Crystal  Space group  System  Functional  Remark  Result
CdI2-type TiTe$_2$  -  neutral tellurium vacancy defect, 27-atom cell, Te-rich  PET-OMat-S (machine-learned potential)  doubtful: it includes the strain energy of another functional's geometry  formation energy 1.7 eV
Ti$_4$VCN$_4$  Immm, no. 71  (0 0 1) surface plane, 7.4 Å film  r2SCAN  -  density of states within about 0.2 eV of the Fermi level 0.550 states/eV per atom
TiNbN$_2$  I4$_1$/amd, no. 141  (0 0 1) surface plane, 10.7 Å film  PBE  -  density of states within about 0.2 eV of the Fermi level 0.488 states/eV per atom
Ga$_3$AlP$_3$As  R3m, no. 160  (11$\bar{2}$0) surface plane, 9.7 Å film  SevenNet-0 (machine-learned potential)  -  surface energy 0.7 J/m²
AlAsN2O  Cc  (010) surface, 11.6 Å film  PBEsol  -  ionization potential 6.4 eV
Ag3In  P-6m2  -  PBE  doubtful  density of states within about 0.2 eV of the Fermi level 0.311 states/eV per atom; mean Fermi velocity 9.513 10⁵ m/s
PbSiC$_2$  P$\bar{4}$m2, no. 115  indium incorporated on the silicon sublattice, 1 in 8  PBE  -  lattice constant a 3.428 Å; lattice constant c 4.950 Å; mean distance from the doped site to its 4 nearest neighbours 2.251 Å; change in volume per atom 3.209 %
hexagonal diamond Si  P63/mmc  (0001) surface, 9.5 Å film, hydrogen-capped  PBEsol  -  ionization potential 4.6 eV